DFT results

G0W0+BSE predicts that rock-salt MgSe (space group Fm-3m) (+3.6% shear strain between [110] and [001]) has a refractive index at 589 nm with excitons of 2.690. When unstrained MgSe (halite type, Fm-3m) is measured, the refractive index is 2.48 (at 589 nm).
MACE-MPA-0 (machine-learned potential) gives Y3Fe2Zn (space group P4/mmm) (remark: doubtful: it relaxed to a cell whose proportions differ from the given one's by over 8%) an energy of formation of 0.00 eV/atom.
HISS gives Ba2SiGeSe6 (space group C2) a hole mass (harmonic mean over directions) of 0.938 m_e, a shear modulus (Hill average) of 9.58 GPa, a Young's modulus (Hill average) of 25.63 GPa, a highest zone-centre vibration of the computed cell of 483.9 cm⁻¹, a Poisson's ratio (Hill average) of 0.338 and a longitudinal speed of sound in a polycrystal of 2.862 km/s.
PET-MAD-S 1.6+D3(BJ) (machine-learned potential) predicts that LiLuOS (space group P4/nmm) has a shear modulus (Hill average) of 40.24 GPa, a Young's modulus (Hill average) of 102.7 GPa, an elastic constant C11 of 190.9 GPa, an elastic constant C12 of 36.45 GPa, an elastic constant C13 of 28.72 GPa and an elastic constant C33 of 132.0 GPa.
PBEsol+DMFT gives MoGe (space group P213) a largest lasting moment of a d shell in the paramagnet of 0.159 μB, a largest instantaneous moment of a d shell of 1.765 μB and a mass enhancement of the quasiparticles of 1.138.
PET-OMat-S (machine-learned potential) gives Ta2RuRh (space group Fm-3m) an energy of formation of -0.24 eV/atom.
PET-OMat-S (machine-learned potential) gives NbV2Si6 (space group C222) a bulk modulus of 172 GPa.
optB88-vdW gives BaInAl (space group I4/mmm) a volume of 31.6 Å³/atom.
PBEsol gives YVN2 (space group R-3m) a resistivity times mean free path, ρλ (mean over directions) of 13.35 10⁻¹⁶ Ω m², a resistivity times mean free path, ρλ (in the basal plane) of 12.46 10⁻¹⁶ Ω m², a resistivity times mean free path, ρλ (along c) of 15.58 10⁻¹⁶ Ω m², a Poisson's ratio (Hill average) of 0.235, a longitudinal speed of sound in a polycrystal of 8.305 km/s and a transverse speed of sound in a polycrystal of 4.885 km/s.
vdW-DF-cx predicts that Ti3HfAl2C2 (space group P3m1) has a volume of 14.4 Å³/atom.
r²SCAN gives Zr2MoPd (space group Fm-3m) a phonon-limited resistivity at 300 K of 11.5 μΩ cm.
PBEsol predicts that Sr3AsClBr2 (space group P4/mmm) has a volume of 32.8 Å³/atom.